crystal; symmetry; case; functional; remark; result; experiment
cubic K₂TaBr₆; Fm-3m; +2.4% uniaxial strain along [110], other dimensions held; HSE; -; calculated band gap 0.00 eV; -
orthorhombic CrMoPt₂Ni₁₂; Cmmm; -; GGA-PBEsol; -; cell volume per atom 11.3 A^3/atom; -
AlB2-type scandium diboride; -; -; HSE; doubtful: it includes the strain energy of another functional's geometry; formation enthalpy -0.91 eV per atom; formation enthalpy -63.3 kcal/mol (298 K)
hexagonal SrNiSe₃; P6₃mc; -; PET-MAD-S 1.6 (machine-learned potential); -; "elastic stiffness constant C11 74.13 GPa; elastic stiffness constant C12 50.28 GPa; elastic stiffness constant C13 20.07 GPa; elastic stiffness constant C33 38.42 GPa; elastic stiffness constant C44 -13.90 GPa"; -
tetragonal Ti₂CrN₃; I4/mmm; -2.25% biaxial strain in the (001) plane, other dimensions held; GGA-PBEsol; -; "mean NN distance 2.012 Å; smallest first-neighbour distance of titanium 1.981 Å; longest Ti bond length in the first coordination shell 2.169 Å"; -
monoclinic Mg₂Zn₄Se₅Te; Cm; +2% biaxial strain in the (100) plane, other dimensions held; HSE; -; calculated band gap 1.97 eV; -
trigonal CaMgPd₂Si₂; P-3m1; +1% uniaxial strain along [11-20], other dimensions held; r²SCAN; -; calculated band gap 0.00 eV; -
tetragonal Zr₂WSi₂; P4/mbm; +0.8% biaxial strain in the (001) plane; r²SCAN; -; strain perpendicular to the (001) plane -0.685 %; -
MgBePbGeAs4; C2; on the lattice of MgBeSnPbAs4; SOGGA11-X; -; calculated band gap 2.11 eV; -
triclinic C₁₀H₁₄O₄Pt; P-1; -1% biaxial strain in the (001) plane; HSE; -; effective mass of electrons 2.37 m_0; -
triclinic C₆H₆In₂F₂Se₄; P-1; at 1 GPa; r2SCAN+D3(BJ)-ATM+SOC; doubtful; directionally averaged hole effective mass (harmonic mean) 2.391 m_0; -
Ba3ZrHf2O9; P4/mmm; at 3 GPa; HSE; -; calculated band gap 4.89 eV; -
tetragonal W₃Si₂; P4/mbm; +1% biaxial strain in the (001) plane; HISS+SOC; -; "density of electronic states g(E) within roughly 0.2 eV on either side of the Fermi level 0.347 states/eV per atom; E_strained − E_unstrained 3.135 meV/atom; average of the two in-plane principal stresses (tension taken as positive) 3.533 GPa"; -
monoclinic Pb₃Hg₂S₂Te₃; Cm; -0.8% uniaxial strain along [010]; GGA-PBEsol; -; cell volume per atom 28.3 A^3/atom; -
cubic NbRuCoTi; F-43m; -; LAK; not the ground state; magnetic moment per atom 0.43 Bohr magnetons per atom; -
tetragonal MgHfO₃ (magnesium hafnate); P4mm; -; GGA-PBEsol; doubtful; directionally averaged hole effective mass (harmonic mean) 1.702 m_0; -
MgY2Ni4Si3; P-4m2; -; OFR2; doubtful: it includes the strain energy of another functional's geometry; formation enthalpy -0.71 eV per atom; -
triclinic C₃₄H₂₀F₄O₂; P-1; at 6 GPa; HSE06+D3(BJ); -; softest optical mode frequency at q = 0 (negative if unstable) 74.37 cm⁻¹; -
HfCoGe; Pnma; +2.4% biaxial strain in the (001) plane, other dimensions held; PBEsol+DMFT; -; "maximum long-time d-shell magnetic moment in the paramagnetic phase 0.242 μB; maximum instantaneous local moment of a d shell 1.433 μB; quasiparticle mass enhancement 1/Z 1.330"; -
tetragonal Ca₂Au₄Zn₃Ga; P-4m2; -4.5% uniaxial strain along [110]; r²SCAN; -; "unit cell dimension a 4.178 Å; c lattice constant 11.34 Å; volumetric mass density 9.532 g/cm^3; mean NN distance 2.678 Å; smallest first-neighbour distance of zinc 2.527 Å; longest Zn bond length in the first coordination shell 2.629 Å"; -
monoclinic C₂H₆Hg; P2₁/c; +3.38% shear strain between [001] and [010]; rVV10; -; effective mass of electrons 0.79 m_0; -
tetragonal UIr₂Ge₂; I4/mmm; +2% biaxial strain in the (001) plane; PBEsol+SOC; "not the ground state; doubtful"; magnetic moment per atom 0.32 Bohr magnetons per atom; -
trigonal SrNiPdSi; P-3m1; -; PBEsol+DMFT; -; "maximum long-time d-shell magnetic moment in the paramagnetic phase 0.055 μB; maximum instantaneous local moment of a d shell 0.948 μB; quasiparticle mass enhancement 1/Z 1.136"; -
SmNiO3; Pm-3m; started as Pm-3m; rVV10+U+SOC; -; magnetic moment per atom 1.19 Bohr magnetons per atom; -